Computed values

| Compound | System | Functional | Remark | Result |
|---|---|---|---|---|
| interstitial oxygen in low-density amorphous InGaZnO₄ (4.75 g/cm³) | charge -2, as an oxide ion, with O bonded to Ga at 1.82 Å, In at 2.08 Å, Zn at 2.19 Å | DFT (r2SCAN) | a learned potential made the glass | ω_max of the defect (harmonic, host fixed) 650 cm-1; net Bader charge of that oxygen atom -1.28 e |
| F on O's site in amorphous In-Zn oxide (In:Zn = 2:1) | charge +1, as a fluoride ion, with F bonded to In at 2.05 Å, In at 2.29 Å | DFT (r2SCAN) | a learned potential made the glass | ω_max of the defect (harmonic, host fixed) 460 cm-1; net Bader charge of that fluorine atom -0.80 e |
| interstitial O in amorphous In-Zn-O with an In/Zn atomic ratio of 1/1 | charge -2, as an oxide ion, with O bonded to Zn at 1.95 Å, In at 2.11 Å, In at 2.19 Å | DFT (r2SCAN) | a learned potential made the glass | ω_max of the defect (harmonic, host fixed) 515 cm-1; net Bader charge of that oxygen atom -1.30 e |